Simulation summary

Crystal  Space group  System  Theory  Remark  Result
wurtzite AlN with Ca on 16.7% of the cation sites and Ta on 8.33% of the cation sites  -  stress-free, one quasi-random Al36Ca8Ta4N48 cell  r²SCAN  not checked against measurements  cell parameter a 3.248 angstrom; lattice constant c 5.125 angstrom
GaN in the flat-layer P6_3/mmc-type hexagonal structure (planarity imposed), 37.5% of cation sites occupied by Sc  -  cell and ions relaxed to zero stress, single Ga$_{30}$Sc$_{18}$N$_{48}$ SQS cell  r²SCAN+rVV10  -  average Bader charge of Ga 1.67 e; average Bader charge of Sc 1.90 e; average Bader charge of N -1.75 e
polar orthorhombic (Pca21) Hf$_{0.5}$Zr$_{0.5}$O$_2$ with Ti on 6.25% of the cation sites  -  (111)-oriented film at +1% biaxial strain, single Hf$_{15}$Zr$_{15}$Ti$_2$O$_{64}$ special quasirandom structure  r²SCAN+rVV10  -  average Born effective charge of Ti 5.28 e; average Born effective charge of Hf 5.27 e; average Born effective charge of Zr 5.35 e; average Born effective charge of O -2.65 e
monoclinic gallium(III) oxide  -  arsenic substituting for gallium, net charge 0, at the Ga lattice position having 6 O atoms 1.94 to 2.07 Å away  r²SCAN  such values missed their lab check, which had only other elements  initial-state contribution to the Ga 2p XPS binding-energy shift from the pristine crystal, averaged over 2 atoms 3.1 Å from the defect centre 0.05 eV; initial-state contribution to the Ga 2p XPS binding-energy shift from the pristine crystal, averaged over 2 atoms 3.2 Å from the defect centre -0.12 eV; gallium 2p initial-state chemical shift in binding energy, referenced to the perfect lattice and averaged over the 2 atoms in the lower-valued of 2 distinct sets lying 3.3 Å from the centre of the defect 0.06 eV; initial-state Ga 2p core-level binding energy shift relative to the pristine crystal, averaged over 2 atoms at 3.3 Å from the defect center (higher value of 2 inequivalent site types at that distance) 0.21 eV
dication [SnCl$_2$(H$_2$O)$_4$]²⁺ in water  -  geometry: octahedral, multiplicity: 1  B3LYP-D4/C-PCM with 12 explicit outer waters  -  av. Sn–Cl bond distance 2.391 angstrom; average Sn–OH₂ bond length 2.135 angstrom; no. of H-bonds donated to outer H₂O 8; number of HOH···solute hydrogen bonds from the outer waters 0.00
gaseous BF2I  -  name: difluoroiodoborane  ωB97X-D3(BJ)  -  net atomic charge of boron in the Hirshfeld scheme 0.29 e; partial charge per F atom (Hirshfeld) -0.13 e; net atomic charge of iodine in the Hirshfeld scheme -0.02 e
gaseous Ru(CO)(PMe3)⁻  -  doublet, anion of: carbonyl(trimethylphosphine)ruthenium  ωB97X-D3(BJ)  -  net atomic charge of ruthenium in the Hirshfeld scheme -0.31 e; charge on the carbonyl ligand from Hirshfeld population analysis -0.48 e; Hirshfeld charge on the trimethylphosphine ligand -0.21 e; Hirshfeld ρ$_s$(Ru) 0.67; Hirshfeld ρ$_s$(CO ligand) 0.18; Hirshfeld spin population on the PMe3 ligand 0.15
gaseous MgH2  -  name: magnesium dihydride  B2GP-PLYP-D3(BJ)//ωB97X-D3(BJ)  not checked against measurements  IP_vert 9.67 eV; adiabatic ionisation potential (AIP) for forming the cation as weakly bound fragments 7.25 eV
NiSi$_2$ (nickel disilicide)  Fm$\bar{3}$m  free-standing 1.24 nm thick (111) film, 12 atomic planes, Si termination top and bottom, bulk-truncated d$_{12}$(Si–Ni) = 0.78 Å, 300 K, I ∥ [1$\bar{2}$1]  r²SCAN  not checked against measurements  width-normalized ballistic conductance at ΔE$_F$ = -0.2 eV 6.29 G₀/nm; width-normalized ballistic conductance at ΔE$_F$ = -0.1 eV 6.30 G₀/nm; width-normalized ballistic conductance at ΔE$_F$ = +0.1 eV 9.62 G₀/nm; width-normalized ballistic conductance at ΔE$_F$ = +0.2 eV 10.2 G₀/nm
amorphous Si3N4 with 4.3 NH2 and 4.3 NH per nm²  -  reaction N-H* + HfCp(NMe2)3 → N-Hf(C5H5)(NMe2)2* + HNMe2 (HfCp(NMe2)3 = (cyclopentadienyl)tris(dimethylamido)hafnium) at a full inhibitor layer of methanesulfonic acid (bound by MeSO3H + NH2* → CH3SO3* + NH3; 3.4 per nm²), 1.16 nm² cell  rev-vdW-DF2//r²SCAN+rVV10  not checked against measurements; a spectator ligand has slipped on or left its metal; its edge-sharing tetrahedra may be unusually reactive; one patch of a glass that a learned potential made; the slab has a lower form  reaction energy to the adsorbed products, relative to the separated reactants 1.96 eV; ΔE$_r$ for non-interacting reactants going to non-interacting products 1.98 eV
amorphous ternary oxide containing gallium and zinc in a mole ratio of 5 to 1  -  H atom (of a hydroxyl; nearest O at 0.974 and 2.14 Å; its O has Ga at 1.96 Å (which has 5 O), Ga at 2.02 Å (5 O), Ga at 2.30 Å (5 O)) at interstitial H (charge -1; as a hydroxyl; nearest metals Ga at 2.5 Å, Ga at 2.6 Å, Ga at 2.6 Å, Ga at 2.7 Å and Ga at 2.8 Å)  r²SCAN  such values missed their lab check, which had only other elements; a learned potential made the glass; metals trap two of the electrons, and in HSE06 such forms are almost never as stable as charge +1  ²H quadrupolar coupling constant (C_Q) 0.267 MHz; η$_Q$ 0.02
gaseous 2,2,6,6-tetramethyl-3,5-heptanedione (enol) (Hthd)  -  C atom (bonded to 4 C; C-C 1.53 to 1.54 Å), free gas-phase molecule  r²SCAN on r²SCAN+rVV10 geometries  -  Q$_{Bader}$ of C (ground state) 0.10 e; Bader charge on C in the core-hole state, including the charge of the hole -0.99 e
bcc Mo(211) with one adsorbed N atom per cell  -  146 Å² surface cell  LAK + Boltzmann transport  the same calculation in r2SCAN missed its lab check  1 − p, with p the Fuchs specularity parameter (0 for specular reflection) 0.557; resistivity increase due to surface scattering times film thickness, per surface, for thick films, averaged over the direction of current flow 6.61 μΩ cm nm; dρ/d(1/t) per surface in the thick-film limit, J ∥ [1$\bar{1}$$\bar{1}$] 5.87 μΩ cm nm; dρ/d(1/t) per surface in the thick-film limit, J ∥ [01$\bar{1}$] 7.34 μΩ cm nm; diffuse scattering cross section per defect 28.2 Å²; Δ(ρt) relative to the clean surface, per defect per nm² 3.34 μΩ cm nm
InGaZnO$_4$ (amorphous, quench rate = 270 K/ps)  -  O atom (bonded to 1 Ga and 2 Zn; 2.97 Å from the defect) at an O vacancy (charge 0; the missing O was bonded to 2 Ga and 1 Zn; nearest metals Zn at 1.6 Å, Ga at 1.8 Å, Ga at 1.8 Å, Zn at 3.2 Å and In at 3.4 Å)  r²SCAN  such values missed their lab check; a learned potential made the glass  ¹⁷O C_Q 5.27 MHz; η$_Q$ 0.78
wurtzite zinc oxide  -  complex of the zinc vacancy and silicon substituting for zinc, charge +2, spin 1, about Cs symmetry, nucleus: Si with 4 O at 1.62 to 1.68 Å, part of the defect, 4.85 Å from the atom with the most spin  PBEsol on HSE06 geometries  -  Voronoi spin population of the atom 0.000 electrons
gas-phase electron-impact dissociative ionization e + CoOF → CoF⁺ + O + 2e  -  -  r²SCAN-D4//ωB97X-D3(BJ)  not checked against measurements  thermochemical onset at 0 K 13.81 eV